Ba6PtAu2Zn in R3 / AM05 / average DOS within approximately ±0.4 eV of the Fermi level 0.796 states/eV per atom
Co3Ga in Fm-3m, No. 225, substitutional Ni on the Co site (Ni_Co) (next to 8 Co), 1 in 24 / PBEsol / average DOS within approximately ±0.4 eV of the Fermi level 1.202 states/eV per atom / electron spin polarization in an energy window around EF -63.96 % / net spin magnetic moment per cell 31.03 μ_B / maximum local spin moment 1.706 μ_B
Zr2RhPt3Si4 in P-4m2, No. 115, neutral Rh vacancy (V_Rh), 40-atom cell / r2SCAN+SOC / average DOS within approximately ±0.4 eV of the Fermi level 0.272 states/eV per atom
Sc2CoAl3 in P6_3/mmc, No. 194 / HSE06 / average DOS within approximately ±0.4 eV of the Fermi level 0.359 states/eV per atom
chrome carbide (Cr3C2) in Cmcm, No. 63, substitutional Mo on the Cr site (Mo_Cr) (site 2 of 2), 1 in 18 / r2SCAN / average DOS within approximately ±0.4 eV of the Fermi level 0.736 states/eV per atom
LaPd4P2 in P42/mnm, neutral Pd interstitial, 28-atom cell / PBEsol / average DOS within approximately ±0.4 eV of the Fermi level 0.535 states/eV per atom
molybdenum monoboride (MoB) in C2/c, No. 15, substitutional Ru on the Mo site (Ru_Mo), 1 in 14 / optB86b-vdW / average DOS within approximately ±0.4 eV of the Fermi level 0.455 states/eV per atom
Ti7Al in Fm-3m, Si substituting for Al, 1 in 4 / HSE06 / average DOS within approximately ±0.4 eV of the Fermi level 0.989 states/eV per atom
Ta3CN2 in P-6m2, No. 187, substitutional Si on the C site (Si_C), 25% Si / mTASK / average DOS within approximately ±0.4 eV of the Fermi level 0.281 states/eV per atom
SrCoZnP in P4/nmm, No. 129, neutral P vacancy (V_P), 32-atom cell / PBEsol / average DOS within approximately ±0.4 eV of the Fermi level 0.600 states/eV per atom / maximum local spin moment 0.000 μ_B
Ta3W2Ru in P4/mmm, No. 123, substitutional Fe on the W site (Fe_W), 1 in 8 / HSE06 / average DOS within approximately ±0.4 eV of the Fermi level 0.430 states/eV per atom / electron spin polarization in an energy window around EF 6.44 % / net spin magnetic moment per cell 2.293 μ_B / maximum local spin moment 2.902 μ_B
double perovskite Ba2NiOsO6, substitutional S on the O site (S_O), 1 in 24 / HSE06 (remark: doubtful: the cells may be in different spin or electronic states, so their differences needn't come from the stated change) / average DOS within approximately ±0.4 eV of the Fermi level 0.075 states/eV per atom
LaY5Bi6 in C2/m, No. 12 / optB88-vdW / average DOS within approximately ±0.4 eV of the Fermi level 0.167 states/eV per atom
Hf6FeSe2 in P31m, I substituting for Se, 1 in 6 / r2SCAN / average DOS within approximately ±0.4 eV of the Fermi level 0.622 states/eV per atom
ScHfIrCo in F-43m, No. 216, neutral antisite Ir on the Hf sublattice (Ir_Hf), 32-atom cell / PBEsol / average DOS within approximately ±0.4 eV of the Fermi level 0.616 states/eV per atom / electron spin polarization in an energy window around EF -0.52 % / net spin magnetic moment per cell 6.697 μ_B / maximum local spin moment 0.961 μ_B
Ta2PtAl3 in R-3m, No. 166 / SCAN / average DOS within approximately ±0.4 eV of the Fermi level 0.443 states/eV per atom
Mg2LaPt2 in I4/mmm, No. 139, substitutional Co on the Pt site (Co_Pt), 1 in 10 / HISS / average DOS within approximately ±0.4 eV of the Fermi level 0.383 states/eV per atom
MnPtRhPd6 in Cm, No. 8 / PBEsol (remark: not the ground state) / average DOS within approximately ±0.4 eV of the Fermi level 1.333 states/eV per atom / electron spin polarization in an energy window around EF 17.40 % / maximum local spin moment 3.675 μ_B / enthalpy of mixing ΔH_mix from the C2/m end members MnRh2Pd6 and MnPt2Pd6 0.751 meV atom⁻¹
V2PdCu in P4/mmm, No. 123, neutral Cu vacancy (Vac_Cu), 32-atom cell / PBEsol / average DOS within approximately ±0.4 eV of the Fermi level 1.048 states/eV per atom
Sc3HfCu2 in P4/mmm, No. 123, neutral antisite Sc on the Hf sublattice (Sc_Hf), 24-atom cell / LDA / average DOS within approximately ±0.4 eV of the Fermi level 1.068 states/eV per atom
YHfNi2Al4 in Amm2, No. 38 / GAM / average DOS within approximately ±0.4 eV of the Fermi level 0.390 states/eV per atom
Ag7Al in P4/mmm, No. 123, substitutional Ni on the Al site (Ni_Al), 1 in 4 / HISS / average DOS within approximately ±0.4 eV of the Fermi level 0.258 states/eV per atom
Nb3AlC2N2 in P3m1 / LAK / average DOS within approximately ±0.4 eV of the Fermi level 0.444 states/eV per atom
Ti4Cu3Al in P4mm, No. 99, neutral Ti vacancy (V_Ti) (site 3 of 4), 32-atom cell / HSE06 / average DOS within approximately ±0.4 eV of the Fermi level 0.441 states/eV per atom